Within r²SCAN with spin-orbit coupling, Hg2SnSe4 [I-4] is found to have a signed inversion gap at the r2SCAN level (positive if normal, negative if inverted) of 0.58 eV.
Within r²SCAN with spin-orbit coupling, orthorhombic LiGaSn2 [No. 74] is found to have a signed inversion gap at the r2SCAN level (positive if normal, negative if inverted) of -0.36 eV.
orthorhombic CsNa2Bi [No. 59] was studied in r²SCAN with spin-orbit coupling, where its signed inversion gap at the r2SCAN level (positive if normal, negative if inverted) equals 0.14 eV.
rhombohedral BaPb2P2 [No. 166] was studied in r²SCAN with spin-orbit coupling, where its signed inversion gap at the r2SCAN level (positive if normal, negative if inverted) equals 0.18 eV.
hexagonal Na2CdSn [No. 194] was studied in r²SCAN with spin-orbit coupling, where its signed inversion gap at the r2SCAN level (positive if normal, negative if inverted) equals -0.03 eV.
Within r²SCAN with spin-orbit coupling, hexagonal Na3Bi [No. 194] is found to have a signed inversion gap at the r2SCAN level (positive if normal, negative if inverted) of -0.21 eV.
NaPbP [P63/mmc] was studied in r²SCAN with spin-orbit coupling, where its signed inversion gap at the r2SCAN level (positive if normal, negative if inverted) equals -1.19 eV.
rhombohedral CaGe2P2 [No. 166] was studied in r²SCAN with spin-orbit coupling, where its signed inversion gap at the r2SCAN level (positive if normal, negative if inverted) equals 0.06 eV.
Within r²SCAN with spin-orbit coupling, SrAg4Sb2 [R-3m] is found to have a signed inversion gap at the r2SCAN level (positive if normal, negative if inverted) of -0.08 eV.
tetragonal ThCuAsO [No. 129] was studied in r²SCAN with spin-orbit coupling, where its signed inversion gap at the r2SCAN level (positive if normal, negative if inverted) equals -0.16 eV.
rock-salt PbTe [No. 225] was studied in r²SCAN with spin-orbit coupling, where its signed inversion gap at the r2SCAN level (positive if normal, negative if inverted) equals 0.10 eV.
KTlTe2 [I4/mcm] was studied in r²SCAN with spin-orbit coupling, where its signed inversion gap at the r2SCAN level (positive if normal, negative if inverted) equals 0.54 eV.
Within r²SCAN with spin-orbit coupling, cubic AuHgP [No. 216] is found to have a signed inversion gap at the r2SCAN level (positive if normal, negative if inverted) of -2.52 eV.
Within r²SCAN with spin-orbit coupling, monoclinic HgPtO2 [No. 12] is found to have a signed inversion gap at the r2SCAN level (positive if normal, negative if inverted) of 1.51 eV.
Within r²SCAN with spin-orbit coupling, rhombohedral Tl2Pb2Te3 [No. 166] is found to have a signed inversion gap at the r2SCAN level (positive if normal, negative if inverted) of 0.09 eV.
Within r²SCAN with spin-orbit coupling, SrPb2As2 [R-3m] is found to have a signed inversion gap at the r2SCAN level (positive if normal, negative if inverted) of -0.27 eV.
Within r²SCAN with spin-orbit coupling, tetragonal Ba3Mg4Ge4 [No. 139] is found to have a signed inversion gap at the r2SCAN level (positive if normal, negative if inverted) of -0.39 eV.
Within r²SCAN with spin-orbit coupling, rhombohedral Bi2HgTe2Se2 [No. 166] is found to have a signed inversion gap at the r2SCAN level (positive if normal, negative if inverted) of 0.02 eV.
Within r²SCAN with spin-orbit coupling, tetragonal Ba2PdO2Cl2 [No. 139] is found to have a signed inversion gap at the r2SCAN level (positive if normal, negative if inverted) of 0.18 eV.
Within r²SCAN with spin-orbit coupling, CdO [Fm-3m] is found to have a signed inversion gap at the r2SCAN level (positive if normal, negative if inverted) of 1.44 eV.
Within r²SCAN with spin-orbit coupling, orthorhombic ThAs2 [No. 62] is found to have a signed inversion gap at the r2SCAN level (positive if normal, negative if inverted) of 0.22 eV.
Within r²SCAN with spin-orbit coupling, HgPb2P2 [P-3m1] is found to have a signed inversion gap at the r2SCAN level (positive if normal, negative if inverted) of 1.15 eV.
Within r²SCAN with spin-orbit coupling, chalcopyrite CdSnAs2 is found to have a signed inversion gap at the r2SCAN level (positive if normal, negative if inverted) of -0.14 eV.
BiSe2 [C2/m] was studied in r²SCAN with spin-orbit coupling, where its signed inversion gap at the r2SCAN level (positive if normal, negative if inverted) equals 0.47 eV.